Simulation summary

1. lead titanate (PbTiO3) (No. 221), in the unit cell of PbWO3: HSE12 (remark: without LO-TO splitting) top zone-centre optical mode 455 1/cm; vs experiment: unstrained PbTiO3 (tetragonal, P4mm): highest zone-centre phonon = 794 cm⁻¹ (single crystal, A1(LO3) mode, Raman)
2. SnGe4C (No. 119), under 1 GPa pressure: HSE06 theoretical VBM–CBM gap 0.00 eV